{"compound": "ZnN2F2", "space_group": "C2/m", "system": "at 1 GPa", "method": "r2SCAN+D3(BJ)", "theoretical smallest direct gap [eV]": 5.632}
{"compound": "NaCa2CsCl6", "space_group": "R3", "system": "on the lattice of NaSr2CsCl6", "method": "HSE06", "theoretical smallest direct gap [eV]": 6.300}
{"compound": "Cd3PBrI2", "space_group": "Pm", "system": "-1.5% uniaxial strain along [010]", "method": "DSH", "theoretical smallest direct gap [eV]": 2.768}
{"compound": "HfZr2TiO8", "space_group": "Cmm2", "method": "HLE17", "theoretical smallest direct gap [eV]": 2.590}
{"compound": "GaAl4N5", "space_group": "I4/m", "system": "at 16 GPa", "method": "DD-r2SCANH", "theoretical smallest direct gap [eV]": 6.517}
{"compound": "InGaAs2O8", "space_group": "P-1", "method": "SG4", "theoretical smallest direct gap [eV]": 0.735}
{"compound": "RbScGeCl6", "space_group": "P312", "method": "r²SCAN", "theoretical smallest direct gap [eV]": 3.477}
{"compound": "zinc-blende ZnSe", "space_group": "F-43m", "system": "+1.5% uniaxial strain along [110]", "method": "DD-RSH-CAM", "theoretical smallest direct gap [eV]": 2.909, "measured": "unstrained ZnSe (F-43m): band gap 2.67 eV (300 K, direct)"}